r²SCAN+rVV10 gives the band of the symmetric C-H stretch of CH3 bonded to Si (one mode per cell) at the reacting site after the step SiH3CH3(g) → SiH2CH3* + H* (at the two atoms of one dimer (bare Ge and bare Ge)) on Si(001)-2×1 with adsorbed H on all spectator sites (2.4 nm² cell) (remark: not checked against measurements; this method's intensities are noisy on Si and Ge, and weak ones by twofold or more; the product may have lower forms) an infrared intensity (per cell, field normal to the surface) of 0.2 km/mol. GGA-PBEsol gives the band of the bend of NH bonded to two Si (mixed with the torsion of OH bonded to Si; bend of OH bonded to Si; the lower in wavenumber of 2 such; 9 modes per cell) on β-Si3N4(0001) with surface densities of 6.0 nm⁻² for OH and 6.0 nm⁻² for NH (1.5 nm² cell) (remark: not checked against measurements; rough, from few k-points) an infrared intensity (per cell, summed over both in-plane directions) of 610 km/mol. rev-vdW-DF2 predicts that the band of the bend of OH bonded to Si (mixed with the motion of the slab's own bonds; Si-O stretch of OH bonded to Si; 2 modes per cell) at the reacting site before the step O-H* + SiH2I2 → O-SiH2I* + HI on α-cristobalite SiO2(101) surface with 4.9 single silanol groups per nm² (1.6 nm² cell) (remark: not checked against measurements) has an infrared intensity (per cell, field normal to the surface) of 11 km/mol. GGA-PBEsol gives the band of the antisymmetric deformation of SiH3 bonded to Ge (2 modes per cell) at the reacting site after the step SiH4(g) → SiH3* + H* (at two bonded surface atoms (bare Ge and bare Ge)) on Ge(110) covered with hydrogen except at the reacting site (1.4 nm² cell) (remark: not checked against measurements; the product may have lower forms) an infrared intensity (per cell, field normal to the surface) of 5.0 km/mol. GGA-PBEsol predicts that the band of the O-H stretch of OH bonded to two Al (the higher in wavenumber of 2 such; 3 modes per cell) at the reacting site before the step O-H* + SiMe3(NMe2) → O-SiMe3* + HNMe2 on hydroxylated α-Al2O3(0001) slab bearing 15.3 bridging OH per square nanometer of surface (1.4 nm² cell) (remark: not checked against measurements) has an infrared intensity (per cell, field normal to the surface) of 35 km/mol.